DFT results

1. Ti2ZrMoSe7Te (space group Pm): DFT-HSE06 (remark: doubtful: it includes the strain energy of another functional's geometry) formation enthalpy -1.0 eV per atom
2. BaCuGa3 (space group I4mm), neutral O interstitial, 25-atom cell, from the pure elements: DFT-PBEsol E_f -2.4 eV
3. tetragonal MgY₂Sn₉ (space group P4/mmm), neutral O interstitial defect (Oᵢ), pure-element reservoirs, 24-atom supercell: r²SCAN+D3(BJ)-ATM E_f -2.5 eV
4. TaAsO5, (100) film, about 10 Å thick (on the ordered crystal's own axes), with S for the outermost O: sX-LDA IP 6.8 eV